Calculated properties

iridium lithium zinc germanide Ir₈Li₃ZnGe₄ (I4/mmm, No. 139) by MACE-MPA-0 (machine-learned potential) (remark: without LO-TO splitting) => ω_max(Γ) 448 cm-1
intermetallic Hf₃Pd₂In₃ (P6̄2m, No. 189) by DFT (r2SCAN) => lattice parameter a 7.457 Å, c lattice constant 3.323 Å, ρ 11.34 g/cm3, average nearest-neighbor distance 2.844 Å
intermetallic Co₂AlSn (P4/mmm, No. 123), ordering with P4/mmm symmetry, 33% of pairs unlike by DFT (PBEsol) => total magnetic moment per atom 0.3 μ_B/atom
BiInOS2 (P4/nmm) by BEEF-vdW => CBM effective mass 0.36 m_e